Relaxed structures from a DFT study of a free-standing (100) film of 8 cation layers cut from anatase (I41/amd) TiO2; 2×1 cell, with 4 H2O taken up on each face per 72 Å² cell

They can include metastable forms, forms that only their symmetry keeps from distorting, and reference structures, such as a clean host or a free molecule. Many lattices were held, and may come from another functional. Learned potentials proposed many of the starting structures, and made any amorphous part.

A film (16 H, 72 O and 32 Ti atoms), relaxed in r2SCAN+rVV10:
120
Lattice="7.5494 0 0 0 9.5298 0 0 0 32.3" pbc="T T F"
H 1.906 2.984 7.003
H 5.901 3.072 7.105
H 0.744 0.91 7.31
H 4.515 0.913 7.264
H 6.771 0.893 7.334
H 2.992 0.978 7.33
O 3.743 0.332 7.439
O 7.538 0.288 7.47
O 1.864 2.204 7.561
O 5.667 2.28 7.594
H 5.038 4.88 8.937
H 0.625 7.102 8.904
O 1.881 0.295 9.451
O 5.641 0.36 9.458
Ti 5.584 2.315 9.54
Ti 1.888 2.469 9.524
O 1.88 4.276 9.511
O 5.614 4.331 9.479
O 0.015 7.585 9.471
O 3.771 7.607 9.504
Ti 0.034 0.064 9.631
Ti 3.748 9.414 9.555
O 3.757 2.016 9.663
O 7.548 1.969 9.682
Ti 1.882 4.711 11.331
Ti 3.768 7.157 11.314
O 5.694 2.808 11.431
O 3.768 5.159 11.379
O 7.539 5.154 11.404
O 1.875 6.741 11.361
O 5.658 6.743 11.389
O 7.503 9.115 11.429
O 3.768 9.156 11.42
O 1.872 2.754 11.454
Ti 5.638 4.765 11.482
Ti 0.014 7.111 11.46
O 1.877 0.378 13.309
O 5.651 0.39 13.312
O 3.77 1.97 13.315
O 7.54 1.96 13.336
Ti 1.884 2.387 13.319
Ti 5.649 2.36 13.298
O 1.882 4.353 13.309
O 5.636 4.371 13.32
O 0.007 7.521 13.304
O 3.763 7.543 13.291
Ti 3.758 9.507 13.32
Ti 7.546 9.529 13.36
Ti 3.761 7.123 15.146
O 1.883 2.764 15.207
O 5.658 2.769 15.196
Ti 1.879 4.728 15.173
Ti 5.651 4.753 15.231
O 3.766 5.15 15.204
O 7.538 5.144 15.206
O 1.879 6.731 15.193
O 5.654 6.73 15.193
Ti 7.548 7.12 15.21
O 3.764 9.113 15.198
O 7.534 9.102 15.205
O 1.878 0.373 17.088
O 5.652 0.374 17.089
O 3.768 1.959 17.087
O 7.54 1.954 17.091
Ti 5.655 2.349 17.063
Ti 1.878 2.374 17.12
O 1.874 4.339 17.084
O 5.648 4.334 17.095
O 3.773 7.53 17.081
O 7.542 7.518 17.087
Ti 3.759 9.511 17.073
Ti 7.546 9.508 17.136
Ti 3.76 7.11 18.928
O 5.669 2.74 18.976
O 1.877 2.758 18.986
Ti 1.872 4.722 18.969
Ti 5.656 4.748 18.991
O 3.766 5.15 18.95
O 7.536 5.138 18.973
O 1.88 6.732 18.979
O 5.655 6.719 18.979
Ti 7.549 7.129 18.968
O 3.75 9.12 18.977
O 7.545 9.097 18.989
Ti 3.744 0.013 20.817
Ti 5.668 2.36 20.818
O 1.886 4.369 20.838
O 1.882 0.387 20.912
O 5.649 0.382 20.88
O 3.768 1.971 20.905
O 7.539 1.969 20.921
O 5.61 4.317 20.859
O 3.8 7.54 20.857
O 7.541 7.497 20.865
Ti 1.875 2.417 20.969
Ti 7.54 9.499 20.959
O 0.001 5.118 22.628
O 3.757 5.166 22.61
Ti 5.722 4.824 22.748
Ti 3.72 7.072 22.657
Ti 0.008 7.253 22.73
O 5.702 2.804 22.82
O 1.874 2.857 22.789
Ti 1.868 4.666 22.77
O 1.875 6.841 22.837
O 5.665 6.777 22.826
O 3.749 9.078 22.806
O 7.534 9.059 22.772
H 6.313 2.28 23.35
H 3.172 0.055 23.387
O 1.892 4.945 24.732
O 5.639 4.871 24.696
O 0.012 6.818 24.848
O 3.77 6.862 24.817
H 0.764 6.174 24.959
H 3.014 6.243 24.98
H 6.79 6.236 25.024
H 4.536 6.256 24.953
H 5.408 4.08 25.188
H 1.851 4.169 25.297

A film (16 H, 72 O and 32 Ti atoms), relaxed in r2SCAN+rVV10:
120
Lattice="7.5494 0 0 0 9.5298 0 0 0 32.3" pbc="T T F"
H 5.717 3.011 6.998
H 1.995 3.09 7.078
H 0.768 0.885 7.295
H 3.024 0.973 7.314
H 4.55 0.977 7.311
H 6.799 0.95 7.327
O 3.786 0.358 7.443
O 7.542 0.309 7.474
O 5.696 2.233 7.561
O 1.88 2.288 7.593
H 1.198 4.857 8.944
H 6.691 7.234 9.015
O 5.667 0.326 9.456
O 1.898 0.384 9.458
Ti 1.96 2.339 9.543
Ti 5.66 2.5 9.516
O 1.805 4.336 9.479
O 5.721 4.308 9.515
O 3.802 7.648 9.502
O 7.466 7.593 9.464
Ti 7.523 0.089 9.636
O 3.792 2.057 9.643
Ti 3.81 9.45 9.558
O 7.545 1.99 9.708
Ti 5.649 4.747 11.334
Ti 3.765 7.181 11.302
O 1.94 2.836 11.439
O 3.766 5.182 11.369
O 7.548 5.187 11.422
O 1.874 6.777 11.358
O 5.661 6.767 11.368
O 0.054 9.144 11.434
O 3.768 9.189 11.422
O 5.645 2.784 11.454
Ti 1.889 4.781 11.482
Ti 7.527 7.147 11.47
Ti 3.792 0.01 13.321
O 1.9 0.425 13.325
O 5.675 0.409 13.307
O 0.013 1.997 13.313
O 3.787 1.998 13.344
Ti 1.91 2.397 13.323
Ti 5.668 2.418 13.3
O 1.879 4.409 13.32
O 5.662 4.384 13.315
O 3.773 7.57 13.286
O 7.538 7.556 13.309
Ti 0.008 0.036 13.367
Ti 3.774 7.153 15.137
O 1.892 2.802 15.2
O 5.684 2.79 15.204
Ti 1.888 4.769 15.239
Ti 5.663 4.774 15.178
O 0.002 5.177 15.222
O 3.775 5.176 15.204
O 1.888 6.763 15.195
O 5.664 6.757 15.187
Ti 0.002 7.152 15.214
O 0.013 9.134 15.21
O 3.785 9.135 15.2
O 1.897 0.392 17.099
O 5.669 0.388 17.099
O 0.009 1.97 17.09
O 3.785 1.975 17.077
Ti 1.897 2.376 17.12
Ti 5.672 2.381 17.059
O 5.657 4.35 17.097
O 1.89 4.36 17.093
O 3.785 7.546 17.081
O 7.548 7.539 17.09
Ti 0.008 9.527 17.148
Ti 3.784 9.524 17.079
Ti 3.775 7.116 18.925
O 5.685 2.744 18.975
O 1.894 2.765 18.982
Ti 1.887 4.731 18.997
Ti 5.67 4.752 18.975
O 0.002 5.145 18.98
O 3.778 5.157 18.961
O 1.893 6.738 18.978
O 5.669 6.726 18.973
Ti 0.011 7.136 18.97
O 0.013 9.105 18.999
O 3.767 9.125 18.984
Ti 3.764 0.008 20.826
Ti 5.683 2.364 20.815
O 1.898 4.367 20.845
O 1.899 0.384 20.926
O 5.664 0.378 20.898
O 0.005 1.964 20.916
O 3.784 1.967 20.894
O 5.627 4.313 20.862
O 0.004 7.495 20.868
O 3.815 7.535 20.858
Ti 1.892 2.405 20.968
Ti 0.005 9.497 20.971
O 0.018 5.11 22.633
O 3.771 5.156 22.613
Ti 5.738 4.813 22.746
Ti 3.737 7.062 22.657
Ti 0.024 7.243 22.733
O 1.893 2.846 22.786
O 5.709 2.798 22.818
Ti 1.884 4.656 22.782
O 1.891 6.831 22.842
O 5.68 6.768 22.826
O 0.004 9.049 22.782
O 3.758 9.069 22.816
H 3.144 0.023 23.379
H 6.283 2.251 23.365
O 1.906 4.926 24.738
O 5.653 4.86 24.696
O 3.788 6.848 24.82
O 0.023 6.804 24.852
H 0.776 6.163 24.966
H 3.03 6.234 24.986
H 4.551 6.237 24.953
H 6.802 6.218 25.023
H 5.426 4.07 25.192
H 1.865 4.149 25.302

A film (16 H, 72 O and 32 Ti atoms), relaxed in r2SCAN+rVV10:
120
Lattice="7.5494 0 0 0 9.5298 0 0 0 32.3" pbc="T T F"
H 7.547 8.934 7.007
H 3.769 8.838 7.133
H 4.892 1.418 7.312
H 6.419 1.448 7.319
H 1.145 1.515 7.295
H 2.662 1.456 7.344
O 5.641 2.05 7.447
O 1.922 2.097 7.479
O 3.754 0.133 7.624
O 0.023 0.188 7.563
H 2.959 4.602 9.131
H 2.674 7.363 9.185
O 7.54 2.137 9.412
O 3.784 2.022 9.502
O 2.097 4.338 9.483
O 5.54 4.306 9.506
O 3.56 7.609 9.487
O 0.13 7.661 9.504
Ti 0.011 9.46 9.511
Ti 3.861 0.093 9.58
O 5.682 0.348 9.647
Ti 1.807 2.345 9.629
Ti 5.659 2.515 9.55
O 1.871 0.45 9.73
Ti 5.666 4.771 11.315
O 0.008 5.169 11.312
O 5.655 6.777 11.31
Ti 0.001 7.196 11.312
O 1.798 2.802 11.441
O 5.71 2.76 11.416
O 3.775 5.182 11.445
O 1.889 6.759 11.444
Ti 1.888 4.792 11.486
Ti 3.782 7.174 11.489
O 3.834 9.121 11.464
O 7.511 9.157 11.459
Ti 3.784 0.026 13.343
O 1.885 0.408 13.324
O 3.771 1.994 13.273
O 7.543 1.986 13.344
Ti 5.668 2.409 13.313
O 1.886 4.381 13.316
O 5.674 4.371 13.287
O 3.774 7.538 13.33
O 7.537 7.538 13.304
Ti 7.535 9.518 13.306
O 5.659 0.413 13.37
Ti 1.87 2.369 13.361
O 1.901 2.785 15.205
O 5.637 2.791 15.193
Ti 1.889 4.765 15.235
Ti 5.658 4.776 15.162
O 0.001 5.165 15.188
O 3.772 5.168 15.205
O 5.658 6.75 15.204
O 1.888 6.751 15.228
Ti 0.001 7.144 15.154
Ti 3.772 7.16 15.234
O 0.011 9.12 15.21
O 3.761 9.129 15.219
Ti 3.774 0.011 17.139
Ti 7.544 0 17.066
O 1.883 0.4 17.112
O 5.661 0.403 17.096
O 3.775 1.985 17.096
O 7.544 1.985 17.072
Ti 1.883 2.379 17.146
Ti 5.661 2.394 17.066
O 1.871 4.355 17.09
O 5.672 4.364 17.08
O 7.532 7.549 17.095
O 3.796 7.556 17.107
O 3.774 5.178 18.93
Ti 0.013 7.134 18.938
O 1.896 2.773 18.996
O 5.659 2.773 18.969
Ti 1.897 4.753 18.995
Ti 5.648 4.79 18.957
O 7.547 5.173 18.977
O 1.89 6.751 18.957
O 5.661 6.759 19.027
Ti 3.764 7.174 18.987
O 3.758 9.136 19.012
O 7.547 9.145 18.983
Ti 7.546 0.027 20.814
Ti 5.652 2.408 20.811
O 1.923 4.392 20.841
O 5.598 4.355 20.836
O 5.659 0.416 20.854
O 7.545 1.994 20.856
O 3.723 7.524 20.883
O 0.085 7.566 20.858
Ti 3.768 0.005 20.985
O 1.876 0.404 20.987
O 3.779 2.012 20.99
Ti 1.884 2.43 20.988
O 0.013 5.214 22.569
Ti 5.573 4.857 22.72
O 3.752 5.112 22.653
Ti 0.077 7.109 22.67
Ti 3.774 7.279 22.749
O 5.873 2.843 22.813
O 1.756 2.895 22.796
Ti 1.873 4.695 22.79
O 5.649 6.786 22.797
O 3.894 9.071 22.793
O 7.338 9.102 22.816
O 1.894 6.901 22.888
H 6.76 2.597 23.114
H 6.478 9.368 23.169
O 5.68 4.897 24.676
O 1.86 4.953 24.737
O 7.511 6.863 24.82
O 3.792 6.814 24.852
H 3.015 6.212 24.981
H 4.542 6.184 24.987
H 6.771 6.221 24.956
H 0.739 6.283 25.005
H 5.658 4.072 25.167
H 1.879 4.169 25.293
